DFT results

Calculations on CrCo₆Sn (P4/mmm) with PET-OMat-S (machine-learned potential) yield an elastic modulus C44 of 129.2 GPa, a Poisson's ratio (Voigt–Reuss–Hill average) of 0.230, a speed of sound (longitudinal, polycrystalline) of 5.639 km s⁻¹, a vt (polycrystal) of 3.341 km s⁻¹ and a ΘD (elastic) of 485.7 K.
With MACE-MPA-0 (machine-learned potential), we obtain for Ba₅Sb₂OSe (P4/mmm) an elastic modulus C44 of 15.19 GPa, a Poisson's ratio (Voigt–Reuss–Hill average) of 0.257, a speed of sound (longitudinal, polycrystalline) of 3.392 km s⁻¹, a vt (polycrystal) of 1.939 km s⁻¹ and a ΘD (elastic) of 190.7 K.
With PET-MAD-S 1.6 (machine-learned potential), we obtain for KTcCl₆ (R3̄m) an elastic modulus C44 of 8.28 GPa, a Poisson's ratio (Voigt–Reuss–Hill average) of 0.355, a speed of sound (longitudinal, polycrystalline) of 3.085 km s⁻¹, a vt (polycrystal) of 1.462 km s⁻¹ and a ΘD (elastic) of 165.5 K.
Calculations on SiSn (P63mc) with LDA yield an elastic modulus C44 of 34.61 GPa, a Poisson's ratio (Voigt–Reuss–Hill average) of 0.231, a Vickers hardness predicted by an empirical model of 6.559 GPa, a speed of sound (longitudinal, polycrystalline) of 5.132 km s⁻¹, a vt (polycrystal) of 3.036 km s⁻¹ and a ΘD (elastic) of 338.6 K.